Calculated properties

## (10-10) BiInO2 surface (P6_3/mmc, No. 194), 14.5 Å thick
r²SCAN results
surface energy γ: 0.69 J m-2

## FeSi2 (Cmce)
vdW-DF results
calculated max. energy gap near EF: 0.719 eV
calculated occupied-unoccupied gap: 0.719 eV
experimental value: band gap = 0.85 eV (β, direct, approximate)

## LiNi2Sc4Zn (P4/mmm, No. 123)
vdW-DF-C09 results
remark: doubtful: it includes the strain energy of another functional's geometry
excess enthalpy over a mechanical mixture of P4/mmm LiSc2Ni and P4/mmm ZnSc2Ni: -13.32 meV per atom

## Hg2ZnS3 (Cmc21), (100) surface, 6.0 Å film
r²SCAN+D3(BJ) results
VBM depth below vacuum: 6.01 eV

## Cd5S6Zn (R3, No. 146), Va_S (q = 0) (site 1 of 4), supercell size: 24 atoms
r²SCAN results
calculated max. energy gap near EF: 2.007 eV
calculated occupied-unoccupied gap: 2.007 eV

## Zr2MoW3O16 (P1)
r²SCAN results
density: 6.311 g/cm3
avg. NN distance rNN: 1.842 Å
lattice parameter a: 7.016 Å
cell length b: 7.024 Å
lattice parameter c: 7.491 Å
average bond length from Mo to its 5 closest atoms: 1.882 Å

## AgAuCaIn (F-43m, No. 216), Va_In (q = 0), 32 atoms per supercell, pure elements as reference
optPBE-vdW results
remark: doubtful: it includes the strain energy of another functional's geometry
defect formation energy: 1.25 eV

## AgF8GaNi2 (Cmmm, No. 65)
LDA results
calculated occupied-unoccupied gap: 0.028 eV

## (1 0 0) InLu2Ni2 surface (P4/mbm, No. 127), 10.8 Å thick
r²SCAN results
avg. NN distance rNN: 2.628 Å
distance between the top and bottom atomic planes of the slab: 9.528 Å
shortest nearest-neighbor distance: 2.470 Å

## HRhS2 (Pmn2_1, No. 31), free-standing 2D crystal, 1 layer thick
TPSS results
VBM depth below vacuum: 5.48 eV

## Al2AsGaIn3P5 (Cm, No. 8)
evGW0@r²SCAN results
calculated VBM–CBM gap: 2.23 eV

## Mg2ZnS2Se (Cmc21), (100) surface, 17.9 Å film
LDA results
remark: doubtful: it includes the strain energy of another functional's geometry
surface energy γ: 0.65 J m-2

## Cu5Pd4 (Immm, No. 71)
MEAM (force field) results
compression modulus: 167 GPa

## Cr3Cs2KTe6 (C2/m, No. 12)
HSE06 results
calculated VBM–CBM gap: 0.74 eV

## BaBiS2F (P4/nmm), (100) surface, 8.4 Å film
r²SCAN results
calculated smallest direct gap: 1.310 eV

## (0001) V4W surface (R-3m, No. 166), 13.0 Å thick
PBEsol results
electronic DOS in a window of about ±0.2 eV centered on the Fermi energy: 1.449 states/eV per atom

## IrCoCuAl (F-43m), (110) surface, 8.2 Å film
r²SCAN results
surface energy γ: 1.90 J m-2

## Fe5RuSi3Ti3 (Imm2, No. 44)
HSE06 results
E_f: -0.45 eV per atom

## CdTe6Zn5 (Cm, No. 8)
r²SCAN results
lattice parameter a: 22.74 Å
cell length b: 4.359 Å
lattice parameter c: 7.186 Å
lattice parameter β (conventional cell): 90.04 deg

## 4H-CSi (P6_3mc, No. 186), Rh_Si (site 2 of 2), 1-in-16 replacement
LDA results
remark: doubtful: it includes the strain energy of another functional's geometry
energy of substitution: 4.26 eV

## HfO2 (Pca2_1, No. 29), Sn_Hf, 1-in-8 replacement
HSE06 results
lattice parameter a: 5.274 Å
cell length b: 5.027 Å
lattice parameter c: 5.069 Å
doped-site bond distance d_avg, averaged over the 7 nearest neighbours: 2.154 Å
relative change in mean atomic volume: 0.552 %

## (0 0 1) AsCr2 surface (P4/nmm, No. 129), 18.7 Å thick
LDA results
remark: doubtful
WF: 4.26 eV

## (1 0 1) BiCsSr surface (P4/nmm, No. 129), 9.6 Å thick
HSE06 results
VBM depth below vacuum: 2.89 eV

## InMg5 (Amm2, No. 38)
LDA results
electronic DOS in a window of about ±0.2 eV centered on the Fermi energy: 0.397 states/eV per atom

## (1 1 0) Al3Mn4Ta surface (P4/mmm, No. 123), 10.6 Å thick
PBEsol results
WF: 4.75 eV

## (0 0 1) CuSbTi surface (I4/mmm, No. 139), 6.7 Å thick
WC results
electronic DOS in a window of about ±0.2 eV centered on the Fermi energy: 0.915 states/eV per atom

## BaPd6Si4 (P-6m2, No. 187)
r²SCAN+SOC results
electronic DOS in a window of about ±0.4 eV centered on the Fermi energy: 0.385 states/eV per atom

## Ti6NiAs2, (10-10) film, about 12 Å thick (on the ordered crystal's own axes)
PBEsol results
WF: 3.85 eV

## AuAl (Pnma), Ga substituting for Au, 12.5% Ga
r²SCAN results
remark: doubtful: the cells may differ in a second way, such as a distortion that only some of them made, so their differences needn't come from the stated change
lattice parameter a: 6.464 Å
cell length b: 3.408 Å
lattice parameter c: 6.262 Å
doped-site bond distance d_avg, averaged over the 10 nearest neighbours: 2.841 Å
relative change in mean atomic volume: -0.159 %

## CrF2O2 (P2_1/c, No. 14)
HSE06 results
remark: doubtful: a label or description may not fit the structure that was computed
calculated max. energy gap near EF: 4.415 eV
calculated occupied-unoccupied gap: 4.415 eV

## M'-LuO4Ta
r²SCAN results
compression modulus: 149 GPa

## Al2Co4NbTi (P-4m2, No. 115)
r²SCAN results
electronic DOS in a window of about ±0.4 eV centered on the Fermi energy: 0.774 states/eV per atom